{"formula": "zinc blende gallium monophosphide", "sg": "F-43m, No. 216", "case": "O(P)-Mg(Ga) associate, charge -1, spin 1/2, about Cs symmetry, nucleus: P with 4 Ga at 2.35 to 2.37 Å, 2.36 Å from the atom with the most spin, mean of 2 alike", "xc": "HSE06", "remark": "the isotropic part lacks core polarization", "³¹P Fermi contact hyperfine constant [MHz]": 120, "axial hyperfine parameter b of phosphorus-31 (with A∥ = a + 2b) [MHz]": 16.8}
{"formula": "zinc blende indium monophosphide", "sg": "F-43m, No. 216", "case": "In(P) defect, charge 0, spin 1, about C3v symmetry, nucleus: P with 4 In at 2.56 to 2.57 Å, 4.19 Å from the atom with the most spin, mean of 6 alike", "xc": "r²SCAN on HSE06 geometries", "remark": "the isotropic part lacks core polarization", "³¹P Fermi contact hyperfine constant [MHz]": 46.3, "axial hyperfine parameter b of phosphorus-31 (with A∥ = a + 2b) [MHz]": 12.1}